With HSE, we obtain for Fe substituting for Ni in MnNiN2 (space group I-42d) (1 in 8) a density of states N(E) averaged over approximately E_F ± 0.4 eV of 0.450 states/eV per atom.
Calculations on the neutral selenium vacancy in NbSiSe (space group P4/nmm) (48-atom supercell, referenced to the pure elements) with SevenNet-l3i5 (machine-learned potential) (remark: doubtful: it includes the strain energy of another functional's geometry) yield a formation energy E_f of 2.97 eV.